Simulation summary

| Compound | System | Method | Remark | s-projected atomic spin population (PAW sphere) [electrons] | n$_p$↑ − n$_p$↓ within the atomic PAW sphere [electrons] |
|---|---|---|---|---|---|
| low-density a-InGaZnO$_4$ (ρ = 5.24 g/cm³) | O atom (neighbours Ga at 1.82 Å (which has 3 O), In at 2.09 Å (5 O), In at 2.14 Å (5 O); 3.21 Å from the defect) at an O vacancy holding one H (charge 0; as H on metal; the missing O was bonded to 1 Ga and 2 Zn; nearest metals Ga at 1.7 Å, Zn at 1.8 Å, Zn at 1.8 Å, In at 3.1 Å and Zn at 3.5 Å) | LAK on r2SCAN geometries | a learned potential made the glass; it may ionize in a larger cell; this form is never the stable one in HSE06 | 0.004 | 0.038 |